| crystal | symmetry | functional | result |
|---|---|---|---|
| monoclinic Na2B2Se7 | C2/c | r²SCAN+SOC | valence spin splitting 0.00 meV; valence spin splitting coefficient α 0.00 eV Å; conduction spin splitting 0.00 meV; conduction spin splitting coefficient α 0.00 eV Å |
| triclinic RbLiSeO3·2H2O | P1 | DFT-r2SCAN | mean Bader basin volume (Rb) 27.9 Å³; mean Bader basin volume (Li) 3.0 Å³; mean Bader basin volume (H) 1.8 Å³; mean Bader basin volume (Se) 18.2 Å³; mean Bader basin volume (O) 18.6 Å³ |
| Ba2SnTaO6 | I4/m | DFT-r2SCAN | field gradient Vzz (Ba) -3.60 ×10²¹ V/m²; field gradient's asymmetry (Ba) 0.00; quadrupole coupling size (Ba) 20.5 MHz; highest NQR line (Ba) 10.3 MHz; field gradient Vzz (Sn) 0.42 ×10²¹ V/m²; field gradient's asymmetry (Sn) 0.00 |
| C14H14IN3 | P-1 | r²SCAN+rVV10 shifted to the HSE06 gap | refractive index at long wavelengths 1.93; electronic permittivity 3.74; refractive index at 589 nm 2.08; birefringence at long wavelengths 0.540; birefringence at 589 nm 0.729; onset of direct absorption at 1 per μm 2.51 eV |
| Ni6AlSn | P4/mmm | DFT-r2SCAN | log moment slope with log volume 1.60; hydrostatic bulk modulus 192 GPa |
| Ba6PS2At3 | C2/m | r²SCAN+rVV10 | nearest neighbours (Ba–P) 3.15 Å; nearest neighbours (Ba–S) 3.16 Å; nearest neighbours (Ba–At) 3.65 Å |
| rhombohedral VP2Se6 | R3 | r²SCAN+rVV10 | density 4.42 g/cm³ |
| monoclinic Y4Ga2O9 | P2_1/c | r²SCAN shifted to the HSE06 gap | refractive index at long wavelengths 1.85; electronic permittivity 3.43; refractive index at 589 nm 1.88; birefringence at long wavelengths 0.026; birefringence at 589 nm 0.028; Abbe number 45 |
| LaZnSn | P63/mmc | DFT-r2SCAN | unscreened plasma energy of free electrons 3.36 eV; least unscreened plasma energy over polarisations 2.79 eV; lowest plasmon 12.77 eV; sunlight absorbed by an opaque piece 52 %; daylight through a 10 nm film 35 %; width of hyperbolic range 0.00 eV |
| tetragonal LaAuBi2 | I4/mmm | r²SCAN+rVV10 | electrons per atom (filled shells, La 5d) 2.2; electrons per atom (filled shells, La 4f) 0.2; band centre from the Fermi level (filled shells, La 4f) -1.41 eV; electrons per atom (filled shells, Au 5d) 9.7; band centre from the Fermi level (filled shells, Au 5d) -4.59 eV; electrons per atom (filled shells, Bi 6s) 1.7 |
| hexagonal Sr5Mn3O12F | P6_3/m | r²SCAN+U | electron effective mass 8.60 electron masses |
| rhombohedral TlAg2AsCl6 | R3 | DFT-HSE06 | calculated least direct gap 3.76 eV; calculated band gap with spin-orbit coupling 3.57 eV; calculated least direct gap with spin-orbit coupling 3.64 eV |